Simulation summary

With MACE-MPA-0 (machine-learned potential), we obtain for orthorhombic AlAgO<sub>2</sub>(100) surface (13.4 Å film) an E<sub>surf</sub> of 1.0 J/m². With EAM (force field), we obtain for Mo<sub>3</sub>Ta<sub>2</sub> [R-3m, rhombohedral] a Hill shear modulus of 98.07 GPa, an aggregate Young's modulus Y (VRH) of 257.8 GPa, a C11 of 369.0 GPa, a C12 of 169.5 GPa, a C13 of 159.9 GPa and a C33 of 363.3 GPa. Calculations on Sn<sub>4</sub>Al<sub>2</sub>Sr<sub>3</sub>(010) surface [C2/m, monoclinic] (9.1 Å film) with v2-sregTM yield a density of electronic states g(E) within roughly 0.2 eV on either side of the Fermi level of 0.343 states/eV per atom. Calculations on a substitutional Pt impurity at the Ir site in Pd<sub>4</sub>IrMg<sub>5</sub> [P4/mmm, tetragonal] (1 in 4) with PET-OMat-S (machine-learned potential) yield a ΔE<sub>sub</sub> of -1.1 eV. With rVV10, we obtain for a neutral F interstitial defect in Pt<sub>2</sub>Sn<sub>2</sub>TaSe<sub>10</sub> [P-3m1, trigonal] (45-atom cell) a density of electronic states g(E) within roughly 0.4 eV on either side of the Fermi level of 0.241 states/eV per atom. With DFT (PBEsol), we obtain for a substitutional Ga impurity at the Si site (next to 5 Ni, 2 Pd and 2 Pt) in Ni<sub>5</sub>Pd<sub>2</sub>PtSi<sub>4</sub> [Pm, monoclinic] (1 in 8) a ΔE<sub>sub</sub> of 0.3 eV. With DFT (PBEsol), we obtain for InPdPtCa [F-43m, cubic] a frequency of the lowest Γ-point optical mode (negative values denote imaginary frequencies) of 75.15 cm⁻¹. With r2SCAN meta-GGA, we obtain for Pb<sub>2</sub>K<sub>2</sub>O<sub>3</sub> [I2<sub>1</sub>3, cubic] a theoretical widest band gap in the vicinity of the Fermi level of 1.991 eV and a theoretical highest occupied to lowest unoccupied eigenvalue gap of 1.991 eV. With DFT (PBEsol), we obtain for AgPd<sub>4</sub>O<sub>8</sub>(110) surface [C2/m, monoclinic] (15.6 Å film) a vacuum work function of 6.2 eV. With HSE06 hybrid DFT, we obtain for CdO(0001) surface [P6<sub>3</sub>/m, hexagonal] (3.7 Å film) a theoretical bandgap energy of 2.8 eV. In experiments on bulk CdO (Fm-3m), the optical gap is 2.5 eV. With DFT-LDA, we obtain for fluorite-type Sn<sub>2</sub>Pt(311) surface (9.7 Å film) a vacuum work function of 4.7 eV. With r2SCAN meta-GGA, we obtain for a substitutional Hf impurity at the Bi site in BiY<sub>2</sub>O<sub>2</sub> [I4/mmm, tetragonal] (1 in 5) a mean distance between the dopant and its 20 nearest neighbours of 3.711 Å and a relative change in mean atomic volume of 4.321 %. With MS1, we obtain for ZnNaRbS<sub>2</sub>(001) surface [C2/c, monoclinic] (10.6 Å film) (remark: doubtful: it includes the strain energy of another functional's geometry) an E<sub>surf</sub> of 0.3 J/m². With OFR2, we obtain for a substitutional Ir impurity at the Rh site in Cu<sub>4</sub>RhNb [F-43m, cubic] (1 in 4) a ΔE<sub>sub</sub> of -0.1 eV. Calculations on a substitutional Mn impurity at the Ni site in InNiZrSe<sub>3</sub> [Cmcm, orthorhombic] (1 in 6) with PET-OMat-S (machine-learned potential) yield a ΔE<sub>sub</sub> of -0.3 eV. Calculations on a neutral F-site vacancy in GaCdInF<sub>6</sub> [P312, trigonal] (27-atom cell, from the pure elements) with SevenNet-l3i5 (machine-learned potential) yield a formation energy E<sub>f</sub> of 4.4 eV. With DFT-LDA, we obtain for a sheet of Ta3CSe3 [R-3] (2 layers) a density of electronic states g(E) within roughly 0.2 eV on either side of the Fermi level of 0.421 states/eV per atom. Calculations on a neutral As-site vacancy (site 1 of 2) in Ga<sub>2</sub>PAs [Pmc2<sub>1</sub>, orthorhombic] (32-atom cell, from the pure elements) with HSE06 hybrid DFT (remark: doubtful: it includes the strain energy of another functional's geometry) yield a formation energy E<sub>f</sub> of 3.6 eV. With r2SCAN meta-GGA, we obtain for CoFe<sub>3</sub>Ta<sub>2</sub>(10-10) surface [P6<sub>3</sub>/mmc, hexagonal] (12.2 Å film) a theoretical bandgap energy of 0.0 eV. Calculations on VZr<sub>3</sub>Se<sub>8</sub> [R-3m, rhombohedral] with PBEsol+DMFT yield a largest lasting magnetic moment of any d shell in the paramagnetic regime of 1.311 Bohr magnetons, a maximum instantaneous local moment of a d shell of 2.080 Bohr magnetons and a m*/m<sub>band</sub> of 2.031. Calculations on Pb<sub>5</sub>S<sub>3</sub>Te<sub>2</sub>(010) surface [R-3m, rhombohedral] (4.3 Å film) with HSE06 hybrid DFT yield a theoretical bandgap energy of 1.9 eV. Calculations on Bi substituting for V in VSi2 [P3212] (1 in 9) with AM05 yield a density of electronic states g(E) within roughly 0.4 eV on either side of the Fermi level of 0.430 states/eV per atom. Calculations on a neutral Y-on-W antisite in Y3WO7 [C2221] (44-atom cell) with MS-B86bl yield a density of electronic states g(E) within roughly 0.4 eV on either side of the Fermi level of 0.174 states/eV per atom. With PBEsol+DMFT, we obtain for K6MnTe4 [P63mc] a largest lasting magnetic moment of any d shell in the paramagnetic regime of 4.816 Bohr magnetons and a maximum instantaneous local moment of a d shell of 4.835 Bohr magnetons.